Simulation summary

LaFeO3 (space group Imma), +1.6% biaxial strain in the (001) plane
functional: vdW-DF2
computed Eg: 0.00 eV

Al₂Ti₂HfN₅ (space group #166)
functional: DFT-HSE06
computed Eg: 0.00 eV

Sc₄PbBaO₈ (space group #216)
functional: DFT-HSE06
computed Eg: 3.66 eV

AlGa₂B₂As₅ (space group #8)
functional: revPBE0
computed Eg: 1.96 eV

C₆H₅BrN₂ (space group #2), at p = 2 GPa
functional: r²SCAN+D4
computed Eg: 2.04 eV

MnTiSb2 (space group P-3m1), on the lattice of MnHfSb2
functional: DFT-HSE06
computed Eg: 0.00 eV

CuMnLi₁₄O₉ (space group #143)
functional: DFT-HSE06
remark: doubtful
computed Eg: 0.33 eV

Hf4AlCN4 (space group I4mm), on the lattice of Hf4CrCN4
functional: DFT-PBEsol
computed Eg: 0.00 eV